Simulation summary

Compound & Symmetry & Case & Method & Remark & Result \\
\hline
MgBaTe₂O₇ & #40 & selenium on the oxygen site (site 1 of 5), 1 in 28 & HSE & - & calculated largest spacing between adjacent energy levels near the Fermi level 3.218 eV; calculated energy separation between the highest filled and lowest empty states 3.218 eV \\
ScZrZn2 & - & (010) film, about 14 Å thick ({110} on the underlying cubic axes), with Li for the outermost Sc & HSE & - & work function Φ 4.01 eV \\
dizirconium silicide & #140 & - & MS1 & - & density of states within about 0.4 eV of the Fermi energy 0.560 states/eV per atom \\
GaTi₃ & #223 & - & HSE & - & density of states within about 0.4 eV of the Fermi energy 0.945 states/eV per atom \\
Mg3Zn5O8 & R3m & Ca substituting for Mg (site 3 of 3), 1 in 9 & BEEF-vdW & doubtful: it includes the strain energy of another functional's geometry & substitution energy 0.04 eV \\
Pt₂V₂SSe₇ & #6 & - & LDA & - & density of states within about 0.4 eV of the Fermi energy 0.527 states/eV per atom; spin polarization near the Fermi level 37.83 %; maximum site-projected spin moment 0.867 μ_B \\
Cu2P & Fm-3m & (111) surface, 15.6 Å film & HSE & doubtful: it includes the strain energy of another functional's geometry & surface formation energy 0.68 J/m^2 \\
LuLiC₂O₆ & #148 & cadmium on the lutetium site, 1 in 4 & r²SCAN+rVV10 & - & net spin magnetic moment per cell 1 μ_B; maximum site-projected spin moment 0.059 μ_B \\